Simulation summary

Within HSE12s, the Mo-Pt-Cu compound MoPt<sub>2</sub>Cu (P4/mmm) is found to have a single-crystal elastic constant C13 of 175.7 GPa, a single-crystal elastic constant C33 of 305.0 GPa, a single-crystal elastic constant C44 of 132.2 GPa, a Poisson's ratio (Hill) of 0.286, a longitudinal wave speed c<sub>L</sub> in a polycrystal of 4.900 km/s and a transverse elastic wave velocity in the polycrystal of 2.680 km/s.
copper titanium phosphide (Cu<sub>2</sub>TiP<sub>2</sub>) (P-3m1) was studied in DFT-LDA, where its DOS within ~0.2 eV of E<sub>F</sub> equals 0.199 states/eV per atom.
hafnium tin selenide (HfSn<sub>2</sub>Se<sub>6</sub>) (R-3) (uniaxial ε_[11-20] = +3.6%, ε<sub>⊥</sub> = 0) was studied in r²SCAN+D3(BJ), where its mean NN distance equals 2.705 Å, its smallest first-neighbour distance of hafnium equals 2.702 Å and its d<sub>max</sub> from Hf to its first coordination shell equals 2.743 Å.
Within DFT (PBEsol), the Rh-Al compound Rh<sub>3</sub>Al (P6<sub>3</sub>/mmc) (in the Rh<sub>3</sub>In lattice) is found to have a DOS within ~0.2 eV of E<sub>F</sub> of 0.914 states/eV per atom.
Within r2SCAN meta-GGA, iridium lead germanide (Ir<sub>2</sub>PbGe) (P-6m2) (remark: doubtful) is found to have a DOS within ~0.4 eV of E<sub>F</sub> of 0.408 states/eV per atom.
Within DD-RSH-CAM, B<sub>7</sub>NP<sub>6</sub> (I-4m2) is found to have a calculated E<sub>g</sub> (direct) of 1.337 eV.
Within optB86b-vdW, the Sr-Ca-La-Rh compound SrCaLa<sub>2</sub>Rh (P4/mmm) is found to have a DOS within ~0.2 eV of E<sub>F</sub> of 0.984 states/eV per atom.
Within DFT (PBEsol), ScTaP2 (I41/amd) is found to have a DOS within ~0.2 eV of E<sub>F</sub> of 0.470 states/eV per atom.